* amorphous In-Ga oxide (In:Ga = 1:1), hydroxyl's H at an O vacancy holding two H (charge +2): r2SCAN meta-GGA (remark: such values missed their lab check, which had only other elements; a learned potential made the glass; some sites aren't minima in HSE06) ²H quadrupole coupling e²qQ/h (C_Q), average magnitude over 8 sites 0.241 MHz, unsigned quadrupolar coupling C_Q of the ²H nucleus, lowest value among 8 sites 0.190 MHz, largest absolute ²H quadrupole coupling constant C_Q among 8 sites 0.283 MHz, 1σ dispersion in the magnitude of C_Q (e²qQ/h) for ²H over 8 sites 0.034 MHz
* amorphous In-Ga-Zn oxide (In:Ga:Zn = 1:3:6), hydroxyl's H at interstitial H (charge +1): HSE06 on r²SCAN geometries (remark: such values missed their lab check, which had only other elements; a learned potential made the glass; some sites aren't minima in HSE06; some sites include a lasting rearrangement of the glass) ²H C_Q magnitude (mean of the 3 sites on O bonded to 1 In and 1 Zn) 0.261 MHz, ²H C_Q magnitude (mean of the 6 sites on O bonded to 1 In and 2 Zn) 0.218 MHz, size of the quadrupole coupling C_Q of ²H, mean over the 8 sites where its O is bonded to 3 Zn 0.215 MHz